SevenNet-0 (machine-learned potential) predicts that monoclinic AlW$_{5}$ (C2/m, no. 12) has a bulk modulus K of 288 GPa. DFT-PBEsol gives a (010) slab of monoclinic ordered Sc$_{0.25}$In$_{0.25}$Ga$_{0.5}$N (C2/m, no. 12) (4.7 Å thick) an E$_{surf}$ of 2.17 J/m2.